Simulation summary

According to PBEsol (partly with r2SCAN force constants) + T-matrix and Boltzmann transport, P(Si) in 3C-SiC (space group F-43m) (charge state +1, free-carrier scattering neglected) (remark: the same calculation in r2SCAN missed its lab check on dopants that give free carriers; the defect's scattering is probably a little low) has a lattice thermal conductivity at room temperature for a defect concentration of 1 × 10¹⁷ cm⁻³ of 483 W m⁻¹ K⁻¹, a κL at room temperature with 1 × 10¹⁸ defects/cm³ of 483 W m⁻¹ K⁻¹, a phonon thermal conductivity at room temperature and a defect density of 1 × 10¹⁹ cm⁻³ of 480 W m⁻¹ K⁻¹, a κph (T = 300 K, N_def = 1 × 10²⁰ cm⁻³) of 458 W m⁻¹ K⁻¹ and a phononic thermal conductivity at room temperature with 1 × 10²¹ defects per cubic centimetre of 353 W m⁻¹ K⁻¹.